Computed values

According to DFT-r2SCAN, the (10-10) face of bismuth tungsten oxide Bi<sub>6</sub>WO<sub>12</sub> [R-3, #148] (Bi termination above BiO (out of BiO<sub>2</sub>), a half-occupied layer of O, O (out of BiO<sub>2</sub>) and BiO<sub>2</sub>, from the bulk band edges) has an ionization potential of 4.8 eV. According to r2SCAN with HSE06 band edges, Eu on Ca's site in Ba2CaTeO6 [Fm-3m] (in the growth that favours it most) (remark: further charges may be stable) has an E<sub>form</sub> (E<sub>F</sub> at midgap) of -0.52 eV. According to r2SCAN+rVV10, the (10-1) face of manganese tantalum sulfide Mn<sub>2</sub>TaS<sub>6</sub> [C2/m, #12] (2 S termination above 4 S) has a surface energy σ of 0.2 J/m². According to DFT-HSE06, the (010) face of thallium indium sulfide TlIn<sub>3</sub>S<sub>5</sub> [C2/m, #12] (TlIn<sub>3</sub>S<sub>5</sub> termination above TlIn<sub>3</sub>S<sub>5</sub>, from the bulk band edges) has a conduction band minimum below the vacuum level of 4.1 eV. At the r2SCAN with HSE06 band edges level, a substitutional Sm impurity at the Sr site in strontium titanium trioxide [P4mm, #99] (in the growth that favours it most) (remark: By its imaginary polar vibration the perfect crystal would distort at 0 K, and these numbers are for the undistorted form) shows an E<sub>form</sub> (E<sub>F</sub> at midgap) of -1.64 eV. According to DFT-HSE06, the (101) face of InGeTaS<sub>5</sub> [P-1, #2] (3 S termination above InS<sub>2</sub>, from the bulk band edges) has a conduction band minimum below the vacuum level of 5.3 eV. At the DFT-r2SCAN level, the (111) surface of Dy2O3 [Ia-3] (ending in 3 O over 3 O and 3 O) (remark: 4f levels left out) shows a height of occupied surface states above the valence-band maximum (VBM) of 0.55 eV, a depth of empty surface states below the conduction band minimum of 0.42 eV and a tensile surface stress τ averaged over in-plane directions of 0.7 N/m. According to DFT-HSE06, a Sc-site vacancy in wolframite-type scandium orthotantalate [P2/c, #13] (remark: further charges may be stable) has a trap level E<sub>t</sub> − E<sub>v</sub> (2+/+) of 1.42 eV, a trap depth E<sub>c</sub> − E<sub>t</sub> (2+/+) of 4.40 eV, a trap level E<sub>t</sub> − E<sub>v</sub> (+/3−) of 1.59 eV and a trap depth E<sub>c</sub> − E<sub>t</sub> (+/3−) of 4.23 eV. According to r2SCAN+rVV10, the (11-2) surface of MnPS3 [C2/m] (ending in S (out of PS) over S, Mn, P (out of PS) and S, from the bulk band edges) has an ionization potential of 5.9 eV. According to PBE0, a Si-site vacancy in sinoite (disilicon dinitride oxide) (remark: v_Si(-3) may not be converged; v_Si(-4) may not be converged; v_Si can rearrange into a lower defect) has a trap level E<sub>t</sub> − E<sub>v</sub> (3−/4−) of 4.88 eV. According to r2SCAN with HSE06 band edges, a Ti-site vacancy in Ti<sub>3</sub>GeO<sub>8</sub> [C222, #21] (site 4k at 0.25 0.25 0.75, in the growth that favours it most) has an E<sub>form</sub> (E<sub>F</sub> at midgap) of 5.15 eV. At the DFT-r2SCAN level, V<sub>Ga</sub>-mediated Ge<sub>Ga</sub> diffusion in gallium monophosphide (zinc-blende, -2 charge state) (remark: this method missed its lab check) shows an E<sub>m</sub> (3D) of 2.31 eV.